First-principles data

crystal  space group  functional  energy separation of the spin-split valence bands [meV]  spin-splitting coefficient αVB [eV Å]  spin splitting of the conduction band [meV]  spin-splitting strength α in the conduction band [eV Å]
Sr3GaSb3  Cmce  r²SCAN + SOC  0.00  0.00  0.00  0.00
Cs4AuSF  I4mm  r²SCAN + SOC  7  0.05  16  0.27
CsTaTeO6  P312  r²SCAN + SOC  16  0.15  0.00  0.06
Ba3ZnPtO6  R-3c  r²SCAN + SOC  0.00  0.00  0.00  0.00